{"compound": "hexagonal GaN", "system": "Auᵢ center, charge 0, spin 1/2, about C1 symmetry, nucleus: N with 4 Ga at 1.90 to 1.96 Å, 1.9 Å from the atom with the most spin", "method": "DD-PBE0 on HSE06 geometries", "isotropic ¹⁴N hyperfine coupling a [MHz]": 26.8, "axial ¹⁴N hyperfine coupling b (A∥ = a + 2b) [MHz]": 3.53, "quadrupole coupling eQVzz/h of ¹⁴N [MHz]": -1.19, "net spin on the atom (in its Voronoi cell) [electrons]": 0.071}